Crystal	Case	Method	Metastable (0/−1) thermodynamic transition level above the valence band edge [eV]	Metastable (0/−1) thermodynamic transition level below the conduction band edge [eV]	Metastable (−1/−2) thermodynamic transition level above the valence band edge [eV]	Metastable (−1/−2) thermodynamic transition level below the conduction band edge [eV]	Metastable (−2/−3) thermodynamic transition level above the valence band edge [eV]	Metastable (−2/−3) thermodynamic transition level below the conduction band edge [eV]
ferroelectric orthorhombic hafnium oxide	Mg$_{Hf}$–F$_{O}$ pair	DFT-HSE06	0.81	5.28	5.92	0.17	5.63	0.46